r2SCAN meta-GGA run on ThCo in I41/amd finished: calculated band gap = 0.00 eV
r2SCAN meta-GGA run on B2 Fe2 Re1 Y1 in No. 166 finished: calculated band gap = 0.00 eV
HSE06 hybrid DFT run on H1 Li3 O5 W1 in No. 9 finished: calculated band gap = 4.31 eV
r²SCAN+U run on Fe2 O9 W2 in No. 36 finished: calculated band gap = 2.22 eV
r²SCAN+U run on BiBeNiO4 in Pnma finished: calculated band gap = 0.48 eV
HSE06 hybrid DFT run on LiSbO3 (lithium metaantimonate) in No. 52 finished: calculated band gap = 4.28 eV
HSE06 hybrid DFT run on Au3 H1 O8 Se2 in No. 12 finished: calculated band gap = 2.59 eV
r2SCAN meta-GGA run on Sc2In2N3 in P-4m2 finished: calculated band gap = 0.00 eV